DFT results

Task: estimate the r²SCAN result for an O atom (bonded to 1 In, 2 Ga and 1 Zn; 3.89 Å from the defect) at interstitial H (charge -1; as a hydroxyl; nearest metals Zn at 2.4 Å, Zn at 2.4 Å, Zn at 2.5 Å, In at 2.7 Å and Ga at 2.8 Å) in amorphous InGaZnO4 (remark: such values missed their lab check; a learned potential made the glass; metals trap two of the electrons, and in HSE06 such forms are almost never as stable as charge +1; includes a lasting rearrangement of the glass).
Answer: NQCC C_Q for ¹⁷O 3.36 MHz and EFG tensor asymmetry 0.67

Q: What does r2SCAN+rVV10 give for Si on the Sb site (Si_{Sb}) in zincblende InSb (F-43m, #216)?
A: The QTAIM charge of the Si atom with the defect in the -1 charge state is -0.42 e.

Task: estimate the rev-vdW-DF2 result for Al/Ir-terminated IrAl(110) with adsorbed AlH(CH3) (remark: a bond is so stretched that an adsorbate may be little more than its pieces).
Answer: sum of net atomic Bader charges over the adsorbate 1.10 e, work-function difference between the surface with and without the adsorbate, one adsorbate per 1.02 nm² -0.47 eV and ω_max of the adsorbate (harmonic) 3026 cm-1

Q: What does LAK on r2SCAN geometries give for an In atom (bonded to 5 O and 1 H; to 6 O without the defect; 2.08 Å from the defect) at an O vacancy holding one H (charge +1; as H on metal; the missing O was bonded to 4 In; nearest metals In at 2.0 Å, In at 2.3 Å, In at 2.6 Å, In at 2.7 Å and Ga at 3.4 Å) in amorphous multicomponent oxide with In, Ga and Zn cations in a mole ratio of 10:1:1 (remark: such values missed their lab check, which had only other elements; a learned potential made the glass)?
A: The quadrupole coupling constant C_Q of ¹¹⁵In is -90 MHz.

Q: What does r2SCAN+rVV10 with PBEsol's Born charges and ε∞ give for perovskite SrTiO3 with 1 Hf for Ti in 4 formula units (stress-free, space group P1, pseudocubic axes a ≤ b ≤ c, single domain at 0 K and fixed strain) (remark: this method missed its lab check; a very soft mode makes the permittivity uncertain along one axis; functionals disagree over twofold along one direction; the cell is polar, so this may be a frozen ferroelectric's response; its symmetry isn't settled; omits the quantum motion that keeps real SrTiO3 non-polar)?
A: The mean static relative permittivity is 209, the static dielectric constant along a is 284, the static permittivity in the b direction is 297 and the ε_c(0) is 46.9.

Q: What does HSE06 (partly with r2SCAN force constants) + T-matrix and Boltzmann transport give for Li on the Si site (Li_{Si}) in β-Si3N4 (direction-averaged, q = -3, n_def = 1e20 cm⁻³, carrier-phonon scattering not included) (remark: the same calculation in r2SCAN missed its lab check on dopants that give free carriers; the defect's scattering is probably a little low; this method makes the pure crystal's conductivity far too high)?
A: The phonon thermal conductivity at 300 K with mean free paths limited to 20 nm by boundary scattering is 17.7 W m-1 K-1, the phonon thermal conductivity at 300 K with mean free paths limited to 100 nm by boundary scattering is 35.0 W m-1 K-1 and the phonon thermal conductivity at 300 K with mean free paths limited to 1000 nm by boundary scattering is 66.6 W m-1 K-1.

Task: estimate the scalar-relativistic LDA result for a pair of neutral Li and Zn atoms in vacuum (lowest state found, referenced to the free atoms) (remark: not checked against measurements).
Answer: V(r = 2.2 Å) 0.000 eV, V(r = 2.4 Å) -0.216 eV and V(r = 2.6 Å) -0.304 eV

Task: estimate the optB88-vdW//rev-vdW-DF2 result for AlH(CH3)2 adsorbed on (110)-oriented, Al/Ni-terminated NiAl after prior adsorption of 8.5 CO per nm² (supercell area of 0.94 nm²) (remark: the same calculation in rev-vdW-DF2 missed its lab check on clean surfaces).
Answer: binding energy to the surface (negative if bound) -1.04 eV

Task: estimate the B2GP-PLYP-D3(BJ)//ωB97X-D3(BJ) result for gaseous Ni(N2) (name: (dinitrogen)nickel).
Answer: ΔE(singlet → triplet) excluding zero-point energy 1.46 eV

Q: What does r²SCAN give for migration of the Ag_{W}–V_{W} pair in W (Im-3m, #229) (path: the lowest for long-range travel) (remark: the same calculation in PBEsol missed its lab check)?
A: The migration volume ΔV_m = ∂E_m/∂P is 1.0 Å^3, the strain derivative of the migration barrier for biaxial strain in the (110) plane (tensile positive), minimum over orientations is -100 meV/%, the highest slope of migration energy vs. tensile biaxial strain in the (110) plane among hop orientations is 54 meV/%, the (∂E_m/∂ε)_min over orientations, uniaxial stress along [100], tension positive is -10 meV/% and the max. dE_m/dε over orientations (uniaxial stress ∥ [100], tensile ε > 0) is -8 meV/%.

Task: estimate the ωB97X-D3(BJ) result for the gas-phase oxidative addition Ir(acac) + HCl → IrH(acac)Cl (acac: acetylacetonate).
Answer: q(Ir) (Hirshfeld, product) 0.21 e

Task: estimate the ωB97M-V//ωB97X-D3(BJ) result for the gas-phase dissociative ionization e⁻ + TaF5(NMe3) → TaF5⁺ + NMe3 + 2 e⁻ (remark: not checked against measurements).
Answer: reaction threshold energy from thermochemistry at 0 K 14.84 eV

Q: What does PBE0-D3(BJ)//ωB97X-D3(BJ) give for the gas-phase reaction of Pd(PF3) with a free electron to produce Pd and the PF3⁻ anion (remark: not checked against measurements)?
A: The reaction threshold energy from thermochemistry at 0 K is 2.25 eV.

Task: estimate the r2SCAN+rVV10 result for tetragonal-phase (P4mm) BaTiO3(001) with RuO2-terminated SrRuO3(001) top and bottom contacts shorted together (17 cation planes with BaO outermost, ε_biaxial = -3%, SrRuO3 (Pm-3m perovskite) strained to the film's in-plane cell, sharp-interface monodomain model, planes indexed across the film from the tail to the head of P) (remark: not checked against measurements).
Answer: local density of states at the Fermi energy in cation plane 1 0.015 per eV per cation, local density of states at the Fermi energy in cation plane 2 0.0032 per eV per cation, local density of states at the Fermi energy in cation plane 3 0.00023 per eV per cation, local density of states at the Fermi energy in cation plane 4 3.4e-05 per eV per cation, local density of states at the Fermi energy in cation plane 5 1.1e-06 per eV per cation and local density of states at the Fermi energy in cation plane 6 1.1e-06 per eV per cation

Q: What does r²SCAN give for chemically disordered fcc Cu0.917Mg0.083?
A: The unit-cell edge length a is 3.625 Å, the mean d(Cu-Cu) is 2.554 Å, the Cu-Mg bond length (average) is 2.613 Å and the mean d(Mg-Mg) is 2.770 Å.

Q: What does ωB97M-V//r2SCAN+rVV10 give for the reaction ZnCl2(CO)* + CO(g) → ZnCl2(CO)2* at a top Zn atom (originally bonded to 3 O) on bare wurtzite ZnO(10-10) (1.34 nm² cell) (remark: not checked against measurements; a state may be metastable)?
A: The ΔE of ligand uptake is -0.08 eV.